{"compound": "tetragonal Ge7Si", "space_group": "P-4m2, tetragonal", "system": "at a pressure of 6 GPa", "method": "r²SCAN", "lattice parameter along the a axis [angstrom]": 3.902, "lattice constant c [angstrom]": 11.01, "ρ [g cm⁻³]": 5.315, "avg. NN distance rNN [angstrom]": 2.382, "shortest Ge nearest-neighbour distance [angstrom]": 2.361, "first-shell Ge bond distance (max.) [angstrom]": 2.399}
{"compound": "tetragonal lead metatantalate", "space_group": "P4/mmm, tetragonal", "method": "HSE06+BSE", "index of refraction at 589 nm (excitons included)": 2.508}
{"compound": "orthorhombic AgAu2Co3Pb2", "space_group": "Amm2, orthorhombic", "method": "r²SCAN", "DOS within ~0.2 eV of EF [states/eV per atom]": 0.587, "spin polarization near EF [%]": -45.22, "highest spin magnetic moment among all atomic sites [μ_B]": 2.014}
{"compound": "orthorhombic NbTa3W2", "space_group": "Cmmm, orthorhombic", "method": "PET-OMat-S (machine-learned potential)", "arithmetic mean of the Voigt and Reuss shear moduli [GPa]": 45.17, "E_Hill [GPa]": 126.6, "isotropic Poisson ratio (VRH)": 0.401, "speed of sound (longitudinal, polycrystalline) [km s⁻¹]": 4.146, "transverse elastic wave velocity in the polycrystal [km s⁻¹]": 1.685, "Debye temperature from elastic constants [K]": 218.9}
{"compound": "trigonal As2CsKPb2", "space_group": "P3m1, trigonal", "method": "rSCAN", "computed VBM–CBM gap [eV]": 0.59}
{"compound": "RuO2", "space_group": "C2/m", "method": "WC", "DOS within ~0.2 eV of EF [states/eV per atom]": 0.547}
{"compound": "tetragonal AlGeNaSe4", "space_group": "I-4, tetragonal", "method": "PBEsol", "remark": "without LO-TO splitting", "top zone-centre optical mode [cm^-1]": 375}
{"compound": "Sn5STe4", "space_group": "Imm2", "system": "at 2 GPa", "method": "PBEsol", "lattice parameter along the a axis [angstrom]": 4.315, "b lattice parameter [angstrom]": 30.48, "lattice constant c [angstrom]": 4.377, "ρ [g cm⁻³]": 6.553, "avg. NN distance rNN [angstrom]": 2.950, "shortest S nearest-neighbour distance [angstrom]": 2.788}
{"compound": "hexagonal FGeO3PbTl", "space_group": "P-6m2, hexagonal", "method": "HSE06", "computed min. direct gap [eV]": 3.854}
{"compound": "rhombohedral MgPb3Se4", "space_group": "R-3m, rhombohedral", "system": "uniaxially strained by +1.5% along [1-100], zero transverse strain", "method": "PBEsol", "remark": "doubtful: the gap is so narrow that the bands may be inverted", "electron band mass [m0]": 0.21}
{"compound": "cubic Nb3Ru", "space_group": "Pm-3n, cubic", "system": "+1% uniaxial deformation along [111]", "method": "HSE06", "computed VBM–CBM gap [eV]": 0.00}
{"compound": "monoclinic Al2Co3Ni", "space_group": "Cm, monoclinic", "system": "under biaxial strain of +0.8% in the (100) plane", "method": "r²SCAN", "first-shell Ni bond distance (max.) [angstrom]": 2.690, "lattice strain perpendicular to the (100) planes [%]": -1.317}
{"compound": "orthorhombic Hg3MgSe4", "space_group": "Fmm2, orthorhombic", "method": "GW (G0W0 from HSE06)", "computed VBM–CBM gap [eV]": 0.71}
{"compound": "Sc3Ir2Ag3", "space_group": "P-62m", "method": "MS-B86bl", "computed VBM–CBM gap [eV]": 0.00}
{"compound": "tetragonal Mn5Te4", "space_group": "I4/m, tetragonal", "system": "(001)-layered antiferromagnetic order", "method": "PBEsol", "computed VBM–CBM gap [eV]": 0.00}
{"compound": "trigonal Cu5In3Ni4", "space_group": "P3m1, trigonal", "method": "HSE06", "V/N [Å³ per atom]": 13.5}